First-principles data

monoclinic SnGe5Te6 (space group Cm, monoclinic), neutral Sn-on-Te antisite defect (Sn_Te) (site 5 of 6), 36-atom cell, chemical potentials of the pure elements | PET-OMAD-S (machine-learned potential) | defect formation energy 0.9 eV
Sc3InN4 (space group Cmmm), neutral N vacancy (site 1 of 4), 32-atom cell, from the pure elements | DFT-HSE06 (remark: doubtful: it includes the strain energy of another functional's geometry) | defect formation energy 2.8 eV